LiTlHgTe$_{2}$ (C2/m) was studied in r²SCAN+rVV10, where its average Bader volume per Li atom equals 4.0 Å3, its average Bader volume per Tl atom equals 30.9 Å3, its average Bader volume per Hg atom equals 28.4 Å3 and its average Bader volume per Te atom equals 42.5 Å3. Within r²SCAN+rVV10, CsK$_{2}$OsBr$_{8}$ (P2/m) is found to have an average Bader volume per Cs atom of 38.5 Å3, an average Bader volume per K atom of 20.4 Å3, an average Bader volume per Os atom of 15.5 Å3 and an average Bader volume per Br atom of 35.2 Å3.